Q: What does rev-vdW-DF2 give for Oᵢ⁰ in HfRh₆Ga in P4/mmm (32-atom supercell)?
A: The N(E) within ~0.4 eV of E_F is 0.802 states/eV per atom.

Task: estimate the hybrid DFT (HSE06) result for Va_{B}⁰ (site 3 of 3) in Ta₂NbMoB₄ in Amm2 (24-atom supercell).
Answer: N(E) within ~0.4 eV of E_F 0.214 states/eV per atom

Task: estimate the hybrid DFT (HSE06) result for Va_{Sc}⁰ (next to 2 Co and 6 Ru) in Sc₆Ru₅Co in Immm (24-atom supercell).
Answer: N(E) within ~0.4 eV of E_F 0.510 states/eV per atom

Task: estimate the optB88-vdW result for Ir_{W} (8-fold site) in W₂As₃ in C2/m (sublattice concentration 1/12).
Answer: N(E) within ~0.4 eV of E_F 0.391 states/eV per atom

Task: estimate the DFT (PBEsol) result for Ga_{Si} (4-fold site) in CoNi₂Si₆ in C2/m (sublattice concentration 1/24).
Answer: N(E) within ~0.4 eV of E_F 0.180 states/eV per atom

Q: What does DFT (r2SCAN) give for Pt_{W}⁰ in W₂RuPt in I4/mmm (32-atom supercell)?
A: The N(E) within ~0.4 eV of E_F is 0.488 states/eV per atom.

Q: What does r²SCAN+SOC give for Sr₄Ir₂CdIn₃ in Cm?
A: The N(E) within ~0.4 eV of E_F is 0.619 states/eV per atom.

Q: What does DFT (LDA) give for Sn_{V}⁰ in VSnS₄ in Imma (36-atom supercell)?
A: The N(E) within ~0.4 eV of E_F is 0.446 states/eV per atom, the spin polarization P close to the Fermi level is 28.84 %, the total magnetic moment per cell is 3.518 Bohr magnetons and the maximum local spin moment is 0.997 Bohr magnetons.

Task: estimate the HISS result for Va_{Te}⁰ in LaYSbTe in R3m (28-atom supercell).
Answer: N(E) within ~0.4 eV of E_F 0.366 states/eV per atom

Q: What does rMS-RPBEl give for Ti_{In} in D022 Pd₃In (sublattice concentration 1/8)?
A: The N(E) within ~0.4 eV of E_F is 0.567 states/eV per atom.

Q: What does DFT (r2SCAN) give for CaYO₄ in Cm?
A: The N(E) within ~0.4 eV of E_F is 0.838 states/eV per atom.

Q: What does DFT (r2SCAN) give for Co_{B}⁰ (site 2 of 8) in Co₇NiB₈ in Pm (32-atom supercell)?
A: The N(E) within ~0.4 eV of E_F is 0.398 states/eV per atom, the spin polarization P close to the Fermi level is -18.87 %, the total magnetic moment per cell is 2.755 Bohr magnetons and the maximum local spin moment is 1.331 Bohr magnetons.